* CuCaBa (I4mm): DFT-r2SCAN enthalpy of formation 0.0 eV/atom
* SrGa2Se4 (I422): DFT-PBEsol average volume per atom 26 A^3/atom
* Pt<sub>9</sub>NiMn<sub>2</sub> (P-3m1): DFT-PBEsol electronic density of states near the Fermi level (within about 0.4 eV) 1.093 states/eV per atom, degree of spin polarisation around E<sub>F</sub> 1.77 %, modulus of rigidity (Hill average) 103.0 GPa, Hill-averaged Young's modulus 272.1 GPa, highest Gamma-point phonon wavenumber of the calculated cell 215.9 1/cm, largest single-site spin moment (m<sub>max</sub>) 3.726 Bohr magnetons
* ReWTeSe<sub>3</sub> (Pmn2<sub>1</sub>): r2SCAN+rVV10 crystallographic density D<sub>x</sub> 9.296 g cm⁻³, average nearest-neighbour interatomic distance 2.534 angstrom, lattice parameter along the a axis 3.343 angstrom, cell parameter along the b axis 5.767 angstrom, cell length c 13.61 angstrom, Te–neighbour distance averaged over the 3 closest atoms 2.699 angstrom